Computed values

Nb3V3Ga2 [R32] by DFT (PBEsol) (remark: doubtful: it includes the strain energy of another functional's geometry) -> mixing enthalpy with respect to Pm-3n V3Ga and Pm-3n Nb3Ga 34.48 meV per atom